Simulation summary

bare Al(111) surface, O atom (in C3NiO3; bonded to C; one of 3 alike) of the adsorbed product of the step Ni(CO)4 → Ni(CO)3* + CO*, adsorption density 0.91 nm⁻²; r2SCAN ΔSCF on r2SCAN+rVV10 geometries (remark: its lab check passed, but had no case like this; the product may have lower forms); E_B(O 1s) (E_F = 0, calibrated to one experimental line) 532.95 eV